In2AlN3 in P-3m1, +1.6% biaxial strain in the (0001) plane | r2SCAN meta-GGA (remark: without LO-TO splitting) | ω_max(Γ) 611 cm^-1
rhombohedral Pb2MgSnTe4 in R-3m | MACE-MPA-0 (machine-learned potential) (remark: without LO-TO splitting) | ω_max(Γ) 204 cm^-1
Rb2HfI6 in R-3 | rVV10 (remark: without LO-TO splitting) | ω_max(Γ) 146 cm^-1
tetragonal SnSe2 in I-42d, -4.5% uniaxial strain along [110] | HSE06 hybrid DFT (remark: without LO-TO splitting) | ω_max(Γ) 247 cm^-1
monoclinic K2NaH2F in Cm, +2.4% biaxial strain in the (001) plane, other dimensions held | DFT (PBEsol) (remark: without LO-TO splitting) | ω_max(Γ) 855 cm^-1
Ba4PtP in P2/m, +1% biaxial strain in the (010) plane, other dimensions held | DFT (PBEsol) (remark: without LO-TO splitting) | ω_max(Γ) 207 cm^-1
rhombohedral Mg2CdHg4S7 in R3m | r2SCAN meta-GGA (remark: without LO-TO splitting) | ω_max(Γ) 381 cm^-1
tetragonal CsF2 in I4/mmm | HSE06 hybrid DFT (remark: doubtful: the differences between the cells may be largely numerical noise or rounding; without LO-TO splitting) | ω_max(Γ) 306 cm^-1